{"formula": "Ba₃RaTe₄", "sg": "Pm3̄m", "xc": "r2SCAN", "electron effective mass [m0]": 0.39}
{"formula": "CaNi₂P₄(100)", "sg": "Fddd", "case": "thickness t = 6.4 Å", "xc": "r2SCAN", "mean nearest-neighbour distance [angstrom]": 2.263, "slab thickness d between the centres of the outermost atoms [angstrom]": 5.686, "minimum interatomic distance [angstrom]": 2.116}
{"formula": "WMoIrAg(100)", "sg": "Pmma", "case": "thickness t = 8.9 Å", "xc": "r2SCAN", "average DOS within approximately ±0.2 eV of the Fermi level [states/eV per atom]": 0.778}
{"formula": "Y₂LuAu₅", "sg": "Amm2", "xc": "PBEsol", "atomic volume [A^3/atom]": 21.1}
{"formula": "Ba₂Ag(101)", "sg": "I4/mmm", "case": "thickness t = 11.7 Å", "xc": "r2SCAN", "average DOS within approximately ±0.2 eV of the Fermi level [states/eV per atom]": 1.121}
{"formula": "Sc₄ZnN₃", "sg": "P6₃/mmc", "xc": "BEEF-vdW", "average DOS within approximately ±0.4 eV of the Fermi level [states/eV per atom]": 0.408}
{"formula": "PdCu₃(101̄0)", "sg": "P6₃/mmc", "case": "thickness t = 9.0 Å", "xc": "r²SCAN+D3(BJ)", "surface formation energy [J/m²]": 2.13}
{"formula": "CsLaTe₂", "sg": "R3m", "case": "S(Te) (site 1 of 2), 1 out of 14", "xc": "HSE06", "remark": "doubtful: it includes the strain energy of another functional's geometry", "energy of substitution [eV]": -0.57}
{"formula": "VMoAs₄", "sg": "Cm", "xc": "PBEsol", "average DOS within approximately ±0.4 eV of the Fermi level [states/eV per atom]": 0.449}
{"formula": "Ba₂MgAu₆Si", "sg": "R3̄m", "case": "In(Au), 1 out of 18", "xc": "r2SCAN", "a-axis length [angstrom]": 6.838, "c-axis lattice parameter [angstrom]": 18.49, "average distance from the dopant site to its 6 nearest neighbors [angstrom]": 2.935, "ΔV_atom/V_atom [%]": 1.203}
{"formula": "YbNiAl(101̄0)", "sg": "P6̄2m", "case": "thickness t = 22.8 Å", "xc": "r²SCAN+rVV10", "remark": "doubtful: it includes the strain energy of another functional's geometry", "surface formation energy [J/m²]": 1.59}
{"formula": "RuCo₂Ni₂Al₅", "sg": "P4mm", "xc": "MACE-MPA-0 (machine-learned potential)", "remark": "without LO-TO splitting", "highest phonon wavenumber at q = 0 (without LO–TO splitting) [1/cm]": 363}
{"formula": "Sc5ZrSb6", "sg": "C2/m", "case": "(010) surface, 6.1 Å film", "xc": "PBEsol", "surface formation energy [J/m²]": 1.21}
{"formula": "YPt₄Ge", "sg": "Pmma", "xc": "HISS", "calculated bandgap energy [eV]": 0.00}
{"formula": "Mg₂IrSi₂", "sg": "P4/mbm", "case": "Vac(Mg)⁰, 40-atom host supercell, chemical potentials taken from the elemental phases", "xc": "PBEsol", "E_f [eV]": 1.71}
{"formula": "YMnPdSi₂", "case": "slab model of the (100) surface, approximately 8 Å thick, with Re on the outermost Mn sites", "xc": "SOGGA", "magnetic moment [Bohr magnetons per atom]": 0.10}
{"formula": "Zr₂V₃IrGa₂", "sg": "Imm2", "xc": "HSEsol", "magnetic moment [Bohr magnetons per atom]": 0.76}
{"formula": "Pt₂PdAu₉", "sg": "P4/mmm", "case": "Au(Pt)⁰, 24-atom supercell", "xc": "r2SCAN", "average DOS within approximately ±0.4 eV of the Fermi level [states/eV per atom]": 0.328}
{"formula": "trigonal Te", "sg": "P3121", "case": "(0001) surface, 7.9 Å film", "xc": "BLYP", "vacuum work function [eV]": 4.68, "experimental value": "Te (A8, P3121): work function = 4.76 eV (photoelectric)"}
{"formula": "Ta₄Au", "case": "slab model of the (001) surface, parent-cubic {110} orientation, thickness of about 11 Å, with replacement of the outermost tantalum by molybdenum", "xc": "r2SCAN", "calculated bandgap energy [eV]": 0.00}
{"formula": "GaAl₄P₄As(010)", "sg": "Cm", "case": "thickness t = 3.9 Å", "xc": "TM", "remark": "doubtful: it includes the strain energy of another functional's geometry", "surface formation energy [J/m²]": 0.80}
{"formula": "K₂H₂FeOF₅", "sg": "C2/c", "case": "Oᵢ⁰, 44-atom supercell", "xc": "r2SCAN", "total spin moment per cell [Bohr magnetons]": 20, "maximum local spin moment [Bohr magnetons]": 4.140}
{"formula": "BaTi₂Nb₂O₆", "sg": "Cmmm", "case": "N(O) (6-fold site), 1 out of 18", "xc": "r2SCAN", "energy of substitution [eV]": 3.42}
{"formula": "In₃Al₅N₈", "sg": "Cm", "case": "Pb(Al) (site 4 of 5), 1 out of 10", "xc": "r2SCAN", "a-axis length [angstrom]": 12.13, "unit cell dimension b [angstrom]": 3.285, "c-axis lattice parameter [angstrom]": 11.51, "average distance from the dopant site to its 4 nearest neighbors [angstrom]": 2.285, "ΔV_atom/V_atom [%]": 3.871}